Calculated properties

Formula, Symmetry, Case, Theory, Result
TiMo5IrAg, Pmm2, "point defect Cd_Ag, 1 in 4", r2SCAN+SOC, density of states within about 0.4 eV of the Fermi level 0.927 states/eV per atom
La4SnPbGe4, P4/m, -, revTPSS, calculated band gap 0.0 eV